Calculated properties

Q: What does vdW-DF-C09 give for FeCoPtNi (space group P2/m)?
A: The DOS near EF (about ±0.2 eV) is 0.881 states/eV per atom, the mean Fermi velocity ⟨vF⟩ is 3.285 10⁵ m/s, the spin polarization near the Fermi level is -55.06 % and the maximum local spin moment is 2.820 μB.

Q: What does r2SCAN give for elpasolite Cs2NaSmCl6 (external pressure of 2 GPa)?
A: The DOS near EF (about ±0.2 eV) is 0.826 states/eV per atom, the spin polarization near the Fermi level is 100 % and the maximum local spin moment is 4.970 μB.

Q: What does MACE-MPA-0 (machine-learned potential) give for SbGaO3 (space group Pm-3m)?
A: The heat of formation is -1.31 eV atom⁻¹.

Q: What does PBEsol+DMFT give for MnCo5 (space group Cmmm)?
A: The computed band-gap energy is 0.00 eV.

Task: estimate the HSE06 result for Ag4Tl4S6TeSe (space group P1) (+3.6% uniaxial strain along [001]).
Answer: computed smallest direct gap 0.277 eV

Task: estimate the WC result for NaLaRuH6 (space group F-43m).
Answer: heat of formation -0.54 eV atom⁻¹

Task: estimate the rev-vdW-DF2 result for Au3PdSn3 (space group R-3) (remark: doubtful: it includes the strain energy of another functional's geometry).
Answer: heat of formation -0.16 eV atom⁻¹

Q: What does MS0 give for tetragonal SrHfO3 (space group I4/mcm)?
A: The volume per atom is 13.6 Å³ per atom.

Task: estimate the PET-OMat-S (machine-learned potential) result for ordered InSn0.5Ge0.5Te2 (space group P2/m).
Answer: bulk modulus 42 GPa

Task: estimate the PBEsol result for La2Y4Li5Au (space group I4/mmm).
Answer: volume per atom 24.9 Å³ per atom

Task: estimate the SevenNet-l3i5 (machine-learned potential) result for Fe4CoIn5 (space group P4/mmm).
Answer: volume per atom 15.9 Å³ per atom

Q: What does PBEsol give for C4H14Cl2CoN2O6 (space group P21/c) (remark: without LO-TO splitting)?
A: The highest optical phonon frequency at Γ is 3418 cm⁻¹.

Task: estimate the BEEF-vdW result for Hf4CuAg3Ge8 (space group I-42m) (remark: doubtful: it includes the strain energy of another functional's geometry).
Answer: heat of formation -0.24 eV atom⁻¹

Q: What does LDA+SOC give for CdSe (space group P6_3/mmc)?
A: The DOS near EF (about ±0.2 eV) is 0.083 states/eV per atom.

Task: estimate the HISS result for IrCu4Ag (space group P3m1) (+3% uniaxial strain along [11-20]).
Answer: E_strain 4.207 meV/atom and uniaxial stress (tension positive) 4.234 GPa

Task: estimate the HSE12 result for Pb4Sn3S7 (space group Imm2) (uniaxial strain ε = -1.5% along [100]).
Answer: computed band-gap energy 0.18 eV